With DFT (PBEsol), we obtain for a Ba substitutional on Na in ordered Na0.5Li0.5AlO2 [C2/m] (1 in 4) a ⟨d_NN⟩ (dopant site, 6-fold coordination) of 2.563 Å and a per-atom volume change ΔV/V_0 of 16.55 %.
Calculations on a Pt substitutional on Li in Li2PNO6 [R32] (25% Pt) with DFT (PBE) (remark: doubtful) yield a ⟨d_NN⟩ (dopant site, 6-fold coordination) of 2.362 Å.
Calculations on a Cu substitutional on Cd in monoclinic H2CdO2 (1 in 6) with DFT (PBEsol) (remark: doubtful: the result may have an error that comes from the set-up or the analysis) yield a ⟨d_NN⟩ (dopant site, 6-fold coordination) of 2.120 Å.
With DFT (PBEsol), we obtain for a Bi substitutional on W (site 1 of 2) in WN [P63/mmc] (25% Bi) a ⟨d_NN⟩ (dopant site, 6-fold coordination) of 2.787 Å and a per-atom volume change ΔV/V_0 of 21.20 %.
With DFT (PBE), we obtain for a N substitutional on O in CdFeO2 [R-3m] (25% N) a ⟨d_NN⟩ (dopant site, 6-fold coordination) of 2.242 Å and a per-atom volume change ΔV/V_0 of -1.639 %.
With DFT (PBE), we obtain for a Cd substitutional on Cu (site 2 of 2) in Cu2S3O12 [R-3] (1 in 4) a ⟨d_NN⟩ (dopant site, 6-fold coordination) of 2.301 Å and a per-atom volume change ΔV/V_0 of 2.097 %.
Calculations on a Mg substitutional on Na in Na2Ti2Sb2O [I4/mmm] (10% Mg) with DFT (PBEsol) (remark: doubtful: the result may have an error that comes from the set-up or the analysis) yield a ⟨d_NN⟩ (dopant site, 6-fold coordination) of 2.864 Å.
Calculations on In substituting for Si (next to 2 Si and 4 Ti) in Ti3WSi8 [C2] (1 in 24) with DFT (PBEsol) yield a ⟨d_NN⟩ (dopant site, 6-fold coordination) of 2.629 Å and a per-atom volume change ΔV/V_0 of 1.642 %.
Calculations on a S substitutional on Br in bromargyrite (AgBr) (1 in 16) with DFT (PBEsol) yield a ⟨d_NN⟩ (dopant site, 6-fold coordination) of 2.528 Å and a per-atom volume change ΔV/V_0 of -0.521 %.
Calculations on Sn substituting for Zr (site 1 of 2) in HfZr4N5 [R-3m] (25% Sn) with DFT (PBEsol) yield a ⟨d_NN⟩ (dopant site, 6-fold coordination) of 2.950 Å and a per-atom volume change ΔV/V_0 of 14.01 %.
With DFT (PBEsol), we obtain for Hg substituting for In (site 2 of 3) in Sc2In3AlN6 [P3m1] (16.7% Hg) a ⟨d_NN⟩ (dopant site, 6-fold coordination) of 2.819 Å and a per-atom volume change ΔV/V_0 of 5.252 %.
Calculations on P substituting for Se in NaSbSe2 [R-3m] (1 in 32) with DFT (r2SCAN) yield a ⟨d_NN⟩ (dopant site, 6-fold coordination) of 2.852 Å.
With DFT (r2SCAN), we obtain for a Be substitutional on Li in LiCr3O8 [Pnnm] (1 in 4) (remark: not the ground state; doubtful: a label or description may not fit the structure that was computed) a ⟨d_NN⟩ (dopant site, 6-fold coordination) of 2.015 Å.